## cubic indium oxide, O-site N complexed with an In vacancy, charge 0, C1 symmetry
HSE06 at r²SCAN's lattice results
N-O bond distance at the defect site: 1.232 Å